DFT results

At the CHGNet 0.3.0 (machine-learned potential) level, BiRuAl2O6 in R3 (at 5 GPa) shows a volume per atom of 10.4 Å3/atom.